DFT results

Calculations on B on Si's site next to Cl on C's site in 4H-SiC in P63mc (4H polytype, charge -1, spin 1/2, on the hexagonal site of C and the quasi-cubic site of Si, about C1 symmetry, nucleus: C with 4 Si at 1.83 to 1.89 Å, 1.83 Å from the atom with the most spin) with PBEsol on HSE06 geometries yield an A_iso(¹³C) of 33.8 MHz, a ¹³C anisotropic hyperfine parameter b (A∥ = a + 2b) of 1.74 MHz and a Voronoi spin population of the atom of 0.031 electrons.
Calculations on Mg on C's site next to interstitial C in C in Fd-3m (charge -1, spin 1/2, about Cs symmetry, nucleus: C with 4 C at 1.41 to 1.60 Å and 1 Mg at 2.31 Å, 1.41 Å from the atom with the most spin) with DD-PBE0 on HSE06 geometries yield an A_iso(¹³C) of -25.5 MHz, a ¹³C anisotropic hyperfine parameter b (A∥ = a + 2b) of -1.10 MHz and a Voronoi spin population of the atom of -0.001 electrons.